First-principles data

We ran PET-OMat-S (machine-learned potential) on Bi2Ag3AsS6 (space group #164) (remark: without LO-TO splitting) and found that its top optical phonon is 249 cm-1.